TaPt (No. 51)
functional: PBEsol
electrical resistivity due to phonon scattering at 300 K along the least resistive direction, with spin-orbit interaction: 13.65 μΩ-cm
ρ_max/ρ_min over crystal directions (SOC included): 2.27
phonon-limited resistivity at 77 K from the Ziman formula, including spin-orbit coupling: 3.68 μΩ-cm
phonon-limited TCR at 300 K with SOC: 0.355 % per K
Drude scattering time τ at 300 K (with SOC): 8.9 fs
PBEsol+SOC intraband plasma frequency: 5.03 eV